Calculated properties

## trigonal Hf₂ZrS₆ in P3̄m1
HSE06@PBE results
calculated widest band gap in the vicinity of the Fermi level: 1.661 eV
calculated E_LUMO − E_HOMO: 1.661 eV